Computed values

When a C atom (bonded to O and 2 C) of intact adsorbed hexafluoroacetylacetone (enol) on bare InP(110) (coverage 0.68 per nm²) is calculated with HSE06 ΔSCF on r2SCAN+rVV10 geometries (remark: its lab check passed, but had no case like this), the E_B(C 1s) (adsorbate-free surface E_vac = 0, calibrated to one experimental line) is 291.16 eV. When COOH adsorbed on Mo(110) precovered with 2.3 acac per nm² (1.75 nm² cell, acac: acetylacetonate) is calculated with r2SCAN+rVV10//rev-vdW-DF2 (remark: the same calculation in rev-vdW-DF2 missed its lab check on clean surfaces; the layer has a lower arrangement that the search missed; the clean surface's cell may differ in width), the ΔE_ads relative to the clean surface (positive = weaker adsorption) is 0.37 eV. We ran DD-PBE0 on HSE06 geometries on Al on Si's site next to Cl on C's site in 4H-SiC (P63mc) (4H polytype, charge +1, spin 1/2, on the hexagonal site of C and the hexagonal site of Si, about Cs symmetry, nucleus: C with 4 Si at 1.86 to 1.90 Å, 4.37 Å from the atom with the most spin, mean of 2 alike) and found that its isotropic HFCC for ¹³C is 23.7 MHz, its ¹³C anisotropic hyperfine parameter b (A∥ = a + 2b) is 1.05 MHz and its net unpaired spin inside the atomic Voronoi polyhedron is 0.013 electrons. We ran rev-vdW-DF2 on the band of the skeletal bend at Mo bonded to four N (mixed with the skeletal bend at N bonded to two C and Mo; 2 modes per cell) at the reacting site after the step N-H* + Mo(NtBu)2(NMe2)2 → N-Mo(NtBu)2(NMe2)* + HNMe2 on (0001) face of beta-Si3N4 carrying 6.0 NH2 sites and 6.0 NH sites per nm² (cell area 1.5 nm²) (remark: not checked against measurements; the product may have lower forms; less sure, as it couples to atoms that were held) and found that its surface-normal component of the infrared intensity per cell is 1.9 km/mol. When the reaction Ru(hfac)2(CO)2(g) + 5 H2(g) + 6 O2(g) → Ru(s) + 6 CO2(g) + 6 CO(g) + 12 HF(g) (hfac: hexafluoroacetylacetonate) is calculated with ωB97M(2) with measured sublimation enthalpies (remark: the same calculation in ωB97M-V missed its lab check), the reaction enthalpy ΔH at T = 298 K is -27.51 eV. When an I atom (in H2ISi; bonded to Si, and to Cu of the surface) of reacted SiH2I2 (split into H2ISi (on Cu and O) and I (on Cu)) on bare (111) face of Cu2O (coverage 0.81 × 10¹⁴ cm⁻²) is calculated with HSE06 ΔSCF on r2SCAN+rVV10 geometries (remark: not checked against measurements; another termination may be more stable; the surface is metastable, as it has a lower form; includes a rearrangement of the slab; other products may be lower), the I 3d5/2 BE shift (reference: I attached to Si in SiH2I2 vapor) is -0.81 eV. When the reaction Al-O + HCl → Al-Cl + H-O of one molecule with one Al-O bond in amorphous Al2SiO5 (at one 1.81 Å bond picked as typical, with the attacked Al bonded to 4 O, and the leaving O to 1 Si and 2 Al at angles of 112° and 122° to the bond, in the product) is calculated with r2SCAN+rVV10 (remark: a learned potential made the glass; other bonds change too), the Al(attacked)–O(leaving) distance is 2.78 Å, the separation between the Al under attack and the incoming molecule's Cl is 2.34 Å, the interatomic distance between the reacting molecule's Cl and the migrating H is 2.30 Å and the distance d(O–H) between the leaving and transferred atoms is 0.99 Å. We ran HSE06 on r2SCAN geometries on thallium-doped Si3Ge (P-4m2) containing 7.5×10²⁰ cm⁻³ of substitutional Tl_Si (2.08% of that sublattice) (ordered alloy, charge-neutral dopants repeated periodically, Si_2Ge_2-coordinated site, cell at the pristine-host r2SCAN lattice, site symmetry mm2 (C2v), spin-orbit omitted) (remark: this method missed its lab check; another form is close in energy, and other methods may prefer it; the band is ill-defined at some k-points; the mass is rough, as the band is strongly mixed) and found that its hole Drude effective mass is 0.358 m0 and its unscreened plasma energy ħω_p is 1.70 eV.